DFT results

At the HSEsol level, Rb2TaO3F in I4mm, tetragonal shows an average volume per atom of 16.1 Å^3/atom.
At the r2SCAN level, NiHfN2 in P4/mmm, tetragonal shows an average volume per atom of 10.5 Å^3/atom.
According to r2SCAN, Mg2SnO4 in P4122 has a net spin moment of 0.00 μ_B/atom.
At the r2SCAN+rVV10 level, CaRu2GeAs in I4mm, tetragonal shows a mass density of 7.28 g cm⁻³, an energy above the convex hull of competing phases of -15 meV per atom, an energy of cohesion of 5.21 eV atom⁻¹ and a density of states at the Fermi energy of 0.53 per eV per atom.
According to PBE, Gd6NiSb2 in P-62m has a net spin moment of 5.18 μ_B/atom.
At the PBE level, LaNiN in P42/mmc, tetragonal shows a net spin moment of 0.00 μ_B/atom.
According to r2SCAN, pyrite-type AuSb2 has a mass density of 9.58 g cm⁻³, an energy of cohesion of 2.90 eV atom⁻¹ and a density of states at the Fermi energy of 0.423 per eV per atom. Experimentally, it has a density of 9.91 g/cm³ (aurostibite, calculated from lattice constant, X-ray).
At the r2SCAN level, Rb3CaAsI2 in R3m, rhombohedral shows a mass density of 3.34 g cm⁻³, an energy above the convex hull of competing phases of 115 meV per atom and an energy of cohesion of 2.71 eV atom⁻¹.